Calculated properties

Crystal & Space group & Functional & Result \\
\hline
LiTlGe$_{7}$ (111) & P$\bar{4}$3m, No. 215 & r2SCAN & surface energy 0.72 J/m² \\
InGaS3 & Cc & r²SCAN+rVV10 & volume 23.9 A^3/atom \\
BaFe$_{2}$GeSe$_{6}$ & P42$_{1}$2, No. 90 & r²SCAN+rVV10 & net spin moment 0.00 μ_B/atom \\
Au6AlSi & C2 & r2SCAN & net spin moment 0.00 μ_B/atom \\